{"formula": "free-standing ZrO2 slab (parent phase: polar orthorhombic Pca21, orientation: (001), cation layers: 6)", "case": "polar axis c, 1×2 cell, with 2 × (OH⁻ added on the positive face and H⁺ added on the negative face), doped with 1 Zn for Zr and 1 O vacancy per 53 Å² cell, dopants in the outermost cation layer at the polarization's negative face", "xc": "r2SCAN+rVV10", "remark": "not checked against measurements", "average effective coordination number of Zn": 3.9, "average Zn–ligand distance in the first coordination shell [Å]": 1.980, "average net Bader charge per Zn atom [e]": 1.31, "nearest oxygen vacancy–zinc distance [Å]": 2.43, "mean change of the bond vectors well away from the dopants [Å]": 0.01}